Computed values

RbFrTe₅ (#8)
functional: r²SCAN+rVV10
electron effective mass: 0.26 electron masses

GaGeBr₅ (#9)
functional: HSE
calculated least direct gap: 3.20 eV
calculated band gap with spin-orbit coupling: 3.15 eV

Cr2Pd8Ge (Immm)
functional: r²SCAN
electrons per atom (filled shells, Cr 3d): 4.8
band centre from the Fermi level (filled shells, Cr 3d): -1.67 eV
electrons per atom (filled shells, Pd 4d): 9.3
band centre from the Fermi level (filled shells, Pd 4d): -2.83 eV
electrons per atom (filled shells, Ge 4s): 1.4
band centre from the Fermi level (filled shells, Ge 4s): -9.57 eV

In₂ZnSr (#63)
functional: r²SCAN
nearest neighbours (Zn–In): 2.68 Å
nearest neighbours (Sr–Zn): 3.45 Å

SrRh6Sb4 (P-6m2)
functional: r²SCAN
reflectance (450 nm): 46 %
reflectance (550 nm): 54 %
reflectance (633 nm): 51 %
reflectance (650 nm): 50 %

NpAuCsS₃ (#63)
functional: r²SCAN+rVV10
sizes of spin moments (with spin-orbit coupling, Np): 2.84 μB
net spin moment (with spin-orbit coupling): 2.88 μB per formula unit

NaSbS₂O₈ (#12)
functional: HSE
calculated band gap: 4.76 eV

PtAuZn4 (C2/m)
functional: r²SCAN
interband ε2 (0.5 eV): 48
interband ε2 (0.75 eV): 34
interband ε2 (1 eV): 30
interband ε2 (1.25 eV): 26
interband ε2 (1.5 eV): 19
interband ε2 (2 eV): 14

HgSr₂P₂ (#36)
functional: r²SCAN+rVV10
nearest neighbours (Hg–P): 2.61 Å
nearest neighbours (Sr–P): 2.98 Å

YZr2Ga (Cmcm)
functional: r²SCAN
electrons per atom (filled shells, Y 4d): 1.8
band centre from the Fermi level (filled shells, Y 4d): -1.34 eV
electrons per atom (filled shells, Zr 4d): 3.1
band centre from the Fermi level (filled shells, Zr 4d): -1.21 eV
electrons per atom (filled shells, Ga 4s): 1.2
band centre from the Fermi level (filled shells, Ga 4s): -6.11 eV

NiBa₃Ge₂O₈ (#164)
functional: r²SCAN+U
magnetic moment: 0.00 μB per atom

AuAlSn (P4/nmm)
functional: r²SCAN
states at the Fermi level per eV per atom of its element (Au 5d): 0.080
states at the Fermi level per eV per atom of its element (Al 3p): 0.18
states at the Fermi level per eV per atom of its element (Sn 5s): 0.077
states at the Fermi level per eV per atom of its element (Sn 5p): 0.35

MnTeS (#216)
functional: r²SCAN
mean spins with what they induce (Mn): 3.08 μB

Bi₂SnIn₂Au₇ (#12)
functional: r²SCAN
mean Bader charge (Au): -0.46 e
mean Bader charge (In): 0.75 e
mean Bader charge (Sn): 0.79 e
mean Bader charge (Bi): 0.47 e

MoAg₃Br₈ (#21)
functional: r²SCAN+U+rVV10
volume: 27.6 Å³ per atom

BeHg₃Te₄ (#121)
functional: r²SCAN+rVV10 shifted to the HSE06 gap
refractive index at 589 nm (across c): 3.96
refractive index at 589 nm (along c): 3.85